DFT results

| Compound | Space group | Case | Theory | Remark | Result |
|---|---|---|---|---|---|
| bare (-111) surface of monoclinic ZrO₂ | - | surface Zr atom (bonded to 6 O, and to Cl of the adsorbate; 1.1 Å below the adsorbate-free surface's top heavy atom; one of 2 alike) beside intact adsorbed TaCl5, adsorbed at an areal density of 0.75/nm² | r2SCAN ΔSCF on r2SCAN+rVV10 geometries | its lab check passed, but had no case like this; less sure for a transition metal in a compound | core-level Zr 3d5/2 binding-energy shift (relative to the substrate's own line) 0.08 eV; initial-state part of the Zr 3d5/2 shift (relative to the substrate's own line) 0.10 eV; final-state (screening) part of the Zr 3d5/2 shift (relative to the substrate's own line) -0.02 eV |
| uncoated θ-TaN(0001) whose outermost layer is Ta | - | ordered monolayer of the phosphonic acid C6H7O3P (R-PO(OH)2 → RPO3H* + ½ H2, R = phenyl) | r2SCAN+rVV10 on rev-vdW-DF2 geometries | this kind of calculation missed its lab check; at one density or more, a packing with broken molecules is lower, so the layer may not last; at one density or more, not every molecule is bonded to the surface; at one density or more, a ring has leant over, and binds through its carbons; at one density or more, a proton has passed between the heads, so the equation gives their average form; at one density or more, a packing that reacted further is lower, so the layer may not last | packing density with the lowest energy per molecule (out of 3.36, 3.84 and 4.48) 3.84 molecules/nm² |
| bare Cu(110) substrate | - | ordered monolayer of the amine C18H39N (R-NH2 → RNH2*, R = octadecyl), 3.72 × 10¹⁴ molecules/cm², 1 per cell | rev-vdW-DF2 | not checked against measurements; a thicker slab binds a little more weakly | reaction energy per molecule (from the uncoated surface and the gas, negative if favourable) -2.23 eV; reaction energy per area (from the uncoated surface and the gas, negative if favourable) -8.3 eV/nm² |
| the aqueous cleavage of the Ge-N bond of GeF3-NH2 (a cluster model of the oxidised surface of a nitride of Ge) by water | - | 3 further explicit waters, in pure water, associative path | ωB97M-V/C-PCM//B3LYP-D4 | this method missed its lab check | Gibbs energy of the reactant complex relative to the separated reactants (25 °C) 30.9 kJ/mol; Gibbs energy of the first intermediate relative to the separated reactants (adduct, 25 °C) -20.1 kJ/mol; Gibbs energy of the second transition state relative to the separated reactants (H transfer, 25 °C) -12.2 kJ/mol; Gibbs energy of the second intermediate relative to the separated reactants (adduct, 25 °C) -16.3 kJ/mol; Gibbs energy of the third transition state relative to the separated reactants (2 H transfers, 25 °C) -11.2 kJ/mol; Gibbs energy of the third intermediate relative to the separated reactants (adduct, 25 °C) -52.8 kJ/mol |
| rutile SnO2 | P42/mnm | La on Sn's site, charge -1 | r2SCAN meta-GGA | - | distance from La to O (the 2 nearest O) 2.27 Å; stretching force constant between La and O (the 2 nearest O) 7.5 eV/Å²; distance from La to O (the 3rd to 4th nearest O) 2.30 Å; stretching force constant between La and O (the 3rd to 4th nearest O) 7.0 eV/Å²; distance from La to O (the 5th to 6th nearest O) 2.37 Å; stretching force constant between La and O (the 5th to 6th nearest O) 4.9 eV/Å² |
| InP | F-43m | ordered alloy with Al substituting for 1 of 8 In atoms, charge-neutral In₇AlP₈ cell with F-43m symmetry, sheared on the (111) plane in the [11-2] direction, remaining stresses relaxed to zero | r2SCAN meta-GGA | - | true shear stress (at 1.4% shear strain) 0.39 GPa; true shear stress (at 3.5% shear strain) 0.93 GPa; true shear stress (at 7% shear strain) 1.75 GPa; true shear stress (at 10.5% shear strain) 2.46 GPa; true shear stress (at 14% shear strain) 3.05 GPa; true shear stress (at 17.5% shear strain) 3.54 GPa |
| α-quartz GeO₂ | - | complex of F at the O position and Hf at the Ge position, charge 0, spin 1/2, about C1 symmetry, nucleus: O with 2 Ge at 1.74 to 1.77 Å, 1.77 Å from the atom with the most spin, the higher in isotropic coupling's size of 2 such | PBEsol on HSE06 geometries | this charge is never the stable one | isotropic ¹⁷O hyperfine coupling a -63.4 MHz; axial ¹⁷O hyperfine coupling b (A∥ = a + 2b) -23.0 MHz; quadrupole coupling eQVzz/h of ¹⁷O -6.45 MHz; net spin on the atom (in its Voronoi cell) 0.143 electrons |
| α-Al₂O₃ | - | Mn at the Al position, total magnetic moment 3 μB for q = +1 and 4 μB for q = 0 | r2SCAN meta-GGA | a lower electronic state was found; such values missed their lab check | emission width at 0 K (electron capture at charge +1) 0.81 eV; emission width at 0 K (hole capture at charge 0) 0.71 eV |
| InAl₃P₄ | P-43m | La at the In position, atomically ordered alloy | DD-RSH-CAM | less sure for a partly filled d or f shell | transition level above valence band (+1/0) 0.20 eV; transition level below conduction band (+1/0) 2.35 eV |
| W₂N | I4₁/amd | freestanding [110]-oriented nanowire, 0.55 nm in diameter,, W₈N₄ per period, 12 atoms in total | PBEsol on rescaled r2SCAN geometries | this method missed its lab check on elements' work functions; partly reconstructed from the ideal cut | work function 4.19 eV |
| Au | Fm-3m | pure shear stress on the (111) plane in the [1-10] direction | RPBE | the same calculation in r2SCAN missed its lab check; so low a stress is rough, and there may be a later peak | ideal shear strength (first peak of the true stress) 0.60 GPa |
| GaN(0001), with OH on three in four of the top Ga atoms and H2O on the rest | - | reaction O-H* + Si2Cl6 → O-Si(SiCl3)Cl2* + HCl (first ligand exchange; SiCl3 = trichlorosilyl), 1.05 nm² cell | r2SCAN+rVV10 | the polar slab has an unscreened field | H-Cl distance at the transition state (a bond that the reaction forms) 3.23 Å; Si-O distance at the transition state (a bond that the reaction forms) 2.26 Å; O-H distance at the transition state (a bond that the reaction breaks) 0.97 Å; Si-Cl distance at the transition state (a bond that the reaction breaks) 2.08 Å; lower bound on the transition state's imaginary frequency 73 cm-1 |
| an N vacancy with added H near the interface of h-BN on monolayer MoS2 | - | 1.8 Å into the h-BN from interface 1 | HSE06+D3(BJ) | one site in one model; its depth differs with its charge | net spin moment (charge state 0) 0.00 μB; length of the H atom's shortest bond, to B (charge state 0) 1.191 Å; intrinsic atomic orbital (IAO) charge of the H atom (charge state 0) -0.01 e |
| bare Ta(110) substrate | - | ordered monolayer of the alkyne C8H6 (R-C≡CH → RCC* + ½ H2, R = phenyl), 4.35 × 10¹⁴ molecules/cm², 2 per cell | BEEF-vdW on rev-vdW-DF2 geometries | not checked against measurements | reaction energy per molecule (from the uncoated surface and the gas, negative if favourable) -3.76 eV; work function of the uncoated surface 5.00 eV |
| A-La₂O₃ | - | Ge at the La position, charge -2, spin 1/2, about C1 symmetry, nucleus: Ge with 2 O at 1.94 to 1.98 Å and 1 La at 3.25 Å, part of the defect and with the most spin | HSE06 hybrid DFT | this charge is never the stable one; the isotropic part lacks core polarization | principal ⁷³Ge hyperfine value (smallest in size) -6.43 MHz; principal ⁷³Ge hyperfine value (middle in size) 71.6 MHz; principal ⁷³Ge hyperfine value (largest in size) 74.1 MHz |
| the aqueous cleavage of the Al-O bond of [Al(OH)3-OSi(OH)3]⁻ (a cluster model of a silicate of Al) by HCl | - | 3 further explicit waters, etchant at 1 mol/L, its parts already together, a path on which the metal first binds the new group | LC-ωPBE-D3(BJ)/SMD//B3LYP-D4 | this method missed its lab check; includes the metal's uptake of water; the metal may hold too few waters; forms with a further bridge, which can be much lower, were left out | Gibbs energy of the first transition state relative to the separated reactants (Al-Cl forms and H transfer, 25 °C) 13.3 kJ/mol |